Computed values

We ran r2SCAN+rVV10 on a (011) slab of monoclinic LaGeSe3 [P2_1/c] and found that its specific surface energy is 0.51 J m⁻².

We ran DFT-r2SCAN on a (110) slab of orthorhombic NiGa2O4 [Imma] and found that its specific surface energy is 1.61 J m⁻².

When a (100) slab of monoclinic Na2In2GeSe6 [Cc] is calculated with r2SCAN+rVV10 (remark: may be polar), the specific surface energy is 0.46 J m⁻².

When a (010) slab of monoclinic CuCdAlTe3 [Cc] is calculated with DFT-r2SCAN, the specific surface energy is 0.26 J m⁻².